TASK predicts that V_Si near the interface of SiO2 on polar 4H-SiC surfaces (interface model 3) (interface 1 between SiO2 and the Si face, (0001), of 4H-SiC, site 0.6 Å into the 4H-SiC, bonded to 3 C and 1 O) (remark: one site in one model; one charge is only metastable; includes a wider rearrangement of the stack; the same calculation in HSE06 missed its lab check) has an E(-3/-4) − E_V in terms of the 4H-SiC valence band edge of 3.26 eV.
optB88-vdW//rev-vdW-DF2 predicts that the reaction Al(N(CH3)2)2(Me-amd)* → Al(N(CH3)2)(Me-amd)* + N(CH3)2* on Al-terminated Ni2Al3(10-11) (Me-amd: N,N'-dimethylacetamidinate) (remark: this method puts whole depositions too far uphill) has a reaction energy relative to isolated adsorbed species, without coadsorbate interactions of -0.34 eV.